First-principles data

Crystal  System  Theory  Theoretical density [g/cm³]  Effective polar phonon frequency perpendicular to the c axis [cm^-1]  Effective polar optical phonon frequency parallel to the c axis [cm^-1]
GaN (wurtzite)  (0001) thin film under +2% biaxial strain  r2SCAN+rVV10  5.968  527  518